Task: estimate the PBE0 result for SrPbTi2O6 (Pmm2, no. 25) (-2.25% biaxial strain in the (010) plane).
Answer: theoretical energy gap 3.90 eV
In the lab, Pb0.5Sr0.5TiO3 (alloy) shows an optical gap of 3.55 eV (film).

Task: estimate the WC result for Au2Bi2SnSb (Pmm2, no. 25).
Answer: theoretical energy gap 0.00 eV

Q: What does HSEsol give for arsenopyrite (FeAsS) (remark: doubtful: the k-points may have missed a band edge, or a crossing of bands)?
A: The theoretical energy gap is 1.44 eV.
Measurements on FeAsS (P21/c) find a band gap of 0.78 eV.

Q: What does PBEsol0 give for ZnTiI6 (R-3)?
A: The theoretical energy gap is 1.70 eV.